At the r²SCANh, of the electrons alone, at long wavelengths level, AuIr$_{4}$Li$_{5}$Sc$_{4}$Sn$_{5}$W (space group I$\bar{4}$) shows a refr. index of 4.030 and a linear birefringence of 0.012.

At the HSE06, on the structure from r²SCAN+U, of the electrons alone, at long wavelengths level, iron orthovanadate-IV shows a refr. index of 2.663 and a linear birefringence of 0.365.

At the r²SCAN, of the electrons alone, at long wavelengths level, NiO$_{36}$Sr$_{18}$Ti$_{8}$ (space group C2/m) shows a refr. index of 2.192 and a linear birefringence of 0.097.

According to HSEsol, of the electrons alone, at long wavelengths, Sb4BO6(BO3) (space group P21) has a refr. index of 1.692 and a linear birefringence of 0.269.

At the HSE06, on the structure from r²SCAN+U, of the electrons alone, at long wavelengths level, KFe3Ti3NbO12 (space group R3) shows a refr. index of 2.389 and a linear birefringence of 0.035.

At the HSE06, of the electrons alone, at long wavelengths level, Sb3BO6 (space group P21) shows a refr. index of 1.703 and a linear birefringence of 0.293.

At the B3LYP, of the electrons alone, at long wavelengths level, TiO2 (space group C2/m) shows a refr. index of 2.002 and a linear birefringence of 0.562. Experiment gives TiO2 (phase not stated) a refractive index of 2.7 (at 632 nm, 298 K) and a size of the birefringence of 0.287 (single crystal).

At the PBEsol, of the electrons alone, at long wavelengths level, Be$_{2}$F$_{8}$LiNa$_{3}$ (space group C2/c) shows a refr. index of 1.378 and a linear birefringence of 0.002.

According to PBEsol+U, on the structure from r²SCAN+U, of the electrons alone, at long wavelengths, FeO$_{16}$SbTi$_{6}$ (space group C2/m) has a refr. index of 2.702 and a linear birefringence of 0.253.

According to r²SCANh, of the electrons alone, at long wavelengths, Cs$_{2}$Ga$_{4}$Hf$_{4}$Lu$_{4}$O$_{21}$ (space group P3) has a refr. index of 1.775 and a linear birefringence of 0.234.

At the r²SCAN, of the electrons alone, at long wavelengths level, Bi$_{2}$O$_{12}$Sr$_{2}$Ti$_{3}$Zn (space group Cm) shows a refr. index of 2.191 and a linear birefringence of 0.146.

At the HSE06, on the structure from r²SCAN+U, of the electrons alone, at long wavelengths level, CoTiTa2O8 (space group C2/m) shows a refr. index of 2.275 and a linear birefringence of 0.326.

At the HSE06, on the structure from r²SCAN, of the electrons alone, at long wavelengths level, Na$_{2}$NiO$_{4}$Ti (space group P2/m) shows a refr. index of 1.981 and a linear birefringence of 0.372.

At the HSE06, on the structure from r²SCAN+U, of the electrons alone, at long wavelengths level, CuLuO$_{3}$ (space group Pnma) shows a refr. index of 2.994 and a linear birefringence of 0.229.

According to r²SCANh, of the electrons alone, at long wavelengths, P$_{16}$Si$_{9}$Te$_{4}$Zn$_{10}$ (space group I$\bar{4}$) has a refr. index of 3.035 and a linear birefringence of 0.000.

At the HSE06, on the structure from r²SCAN+U, of the electrons alone, at long wavelengths level, tapiolite-(Mn) (manganese(II) tantalate) shows a refr. index of 2.191 and a linear birefringence of 0.044. Experimentally, MnTa2O6 (manganotantalite, Pbcn) has a size of the birefringence of 0.15 (single crystal, at 589 nm).

At the HSE06, on the structure from r²SCAN+U, of the electrons alone, at long wavelengths level, GeMnO$_{5}$Ti (space group P$\bar{1}$) shows a refr. index of 2.040 and a linear birefringence of 0.143.

At the PBEsol, of the electrons alone, at long wavelengths level, GaLiO$_{6}$Ti$_{2}$ (space group Cm) shows a refr. index of 2.236 and a linear birefringence of 0.432.

According to r²SCAN, of the electrons alone, at long wavelengths, α-aluminium trifluoride has a refr. index of 1.389 and a linear birefringence of 0.001. Experiment gives it a refractive index of 1.38 (at 589 nm).

At the HSE06, on the structure from r²SCAN, of the electrons alone, at long wavelengths level, lanthanum gadolinium oxide (space group Pna2$_{1}$) shows a refr. index of 2.017 and a linear birefringence of 0.052.

According to r²SCAN+U, of the electrons alone, at long wavelengths, O$_{6}$UW (space group P1) has a refr. index of 2.438 and a linear birefringence of 0.164.

At the HSE06, on the structure from r²SCAN+U, of the electrons alone, at long wavelengths level, PbVO3 (space group P21/m) shows a refr. index of 2.206 and a linear birefringence of 0.118.

At the r²SCAN, of the electrons alone, at long wavelengths level, La6Y5ScO18 (space group P21/c) shows a refr. index of 2.075 and a linear birefringence of 0.058.

At the HSE06, on the structure from r²SCAN+U+rVV10, of the electrons alone, at long wavelengths level, Cu$_{2}$F$_{8}$Si (space group C2/m) shows a refr. index of 1.467 and a linear birefringence of 0.077.